Task: estimate the r2SCAN with semicore states result for an In atom (bonded to 4 O at 2.04 to 2.19 Å) in a-InGaZnO4 (cooling rate 3 K/ps) (defect-free quenched configuration #7) (remark: such values missed their lab check, which had only other elements; a learned potential made the glass).
Answer: quadrupole coupling C_Q of ¹¹⁵In -334 MHz